DFT results

| formula | symmetry | system | theory | remark | result |
|---|---|---|---|---|---|
| O vacancy with added F near the amorphous SiO2/amorphous InGaZnO4 interface (model 2) | - | a-InGaZnO4 side of interface 1, d = 1.2 Å | hybrid DFT (HSE06) | one site in one model; shallow levels aren't counted | thermodynamically stable charge state for all Fermi levels in the gap of amorphous InGaZnO4 1 e |
| Si_Ta in a-Ta2N | - | arithmetic mean over sites | PBEsol on r2SCAN geometries | not checked against measurements; a learned potential made the glass; some hops don't start from their lowest state; only 2 sites gave a value; sites were chosen for an easy hop of the host's atom | impurity–vacancy binding energy with a neighboring V_Ta (positive values mean attraction) 0.22 eV; relative activation energy for vacancy hopping vs Ta (barrier difference less binding) -0.92 eV |
| quartz (SiO2) | No. 154 | F in an interstitial position adjacent to an Al substitutional on Si, charge -1, spin 1/2, about C1 symmetry, nucleus: Si with 4 O at 1.59 to 1.62 Å, 3.14 Å from the atom with the most spin | PBEsol on HSE06 geometries | - | spin-up minus spin-down electron count in the atom's Voronoi cell 0.000 electrons |
| dissociation step *CHOH → *CH + *OH on the (100) facet of CoSi terminated by both Co and Si | - | - | r2SCAN+rVV10//rev-vdW-DF2 | not checked against measurements; the energy of spin polarization is rev-vdW-DF2's; the slab's lower magnetic state isn't used | ΔrE for separately adsorbed species -1.19 eV |
| the reaction CH3OH* → CH2OH* + H* on Ir(111) precovered with 3.9 F per nm² | - | 1.03 nm² cell | RPBE//rev-vdW-DF2 | any barrier to entering the layer is left out | transition-state energy referenced to the vapour-phase reactant 0.28 eV |
| inverse spinel SnZn2O4 | No. 91 | Bi substitutional on Zn, 4c Wyckoff site, 4 O neighbors, mean distance 1.99 Å | DFT (r2SCAN) | - | Q_Bader(Bi), q = +3 2.31 e; Q_Bader(Bi), q = +2 2.14 e; Q_Bader(Bi), q = +1 1.98 e |
| aqueous cleavage of the Ge-O bond of GeH(GeH3)2-OH (a cluster model of germanium) by HF2⁻ | - | microsolvated by 3 extra waters, 1 mol/L etchant, associative route | LC-ωPBE-D3(BJ)/SMD//B3LYP-D4 | this method missed its lab check | relative Gibbs energy of the pre-reactive complex (25 °C, separated reactants as zero) 22.4 kJ mol⁻¹; relative Gibbs free energy of TS1 (Ge-F bond forming and 2 H transfers, 25 °C, separated reactants set to zero) 44.8 kJ mol⁻¹; Gibbs free energy of the first intermediate (adduct) relative to the separated reactants at 25 °C 41.3 kJ mol⁻¹; ΔG(TS2, 2 H transfers) vs. separated reactants at 25 °C 50.5 kJ mol⁻¹; Gibbs free energy of the second intermediate (adduct) relative to the separated reactants at 25 °C 27.8 kJ mol⁻¹; ΔGPC relative to isolated reactants (T = 25 °C) 16.3 kJ mol⁻¹ |
| m-HfO2 | - | V_O, orientation-averaged, tetracoordinated oxygen site, charge-neutral, 1×10²⁶ defects/m³ | PBEsol (partly with r2SCAN force constants) + T-matrix and Boltzmann transport | the same calculation in r2SCAN missed its lab check; the host's anharmonic force constants fit less well than usual; a lower structure may have been missed; this charge state may not be the stable one | lattice thermal conductivity κL at 200 K 19.9 W/(m K); lattice thermal conductivity κL at 400 K 9.13 W/(m K); lattice thermal conductivity κL at 600 K 6.14 W/(m K) |